Simulation summary

| crystal | symmetry | system | method | remark | isotropic ¹⁷⁷Hf hyperfine coupling a [MHz] | axial ¹⁷⁷Hf hyperfine coupling b (A∥ = a + 2b) [MHz] |
|---|---|---|---|---|---|---|
| hexagonal La2O3 | P-3m1 | Hf on La's site next to a vacancy of La, charge -1, spin 1/2, about C1 symmetry, nucleus: Hf with 6 O at 2.07 to 2.15 Å, part of the defect, 3.37 Å from the atom with the most spin | r2SCAN on HSE06 geometries | this charge is never the stable one; not fully relaxed; the isotropic part lacks core polarization | -13.6 | 0.81 |
| HfZrO4 | Pc | C on O's site next to Y on Zr's site, polar orthorhombic phase, Hf and Zr in alternate (001) planes, charge +2, spin 1/2, on the O site with 2 Hf and 2 Zr at a mean 2.19 Å, about C1 symmetry, nucleus: Hf with 6 O at 2.02 to 2.30 Å and 1 C at 2.26 Å, 2.26 Å from the atom with the most spin | DD-PBE0 on HSE06 geometries | the isotropic part lacks core polarization | 43.3 | 10.9 |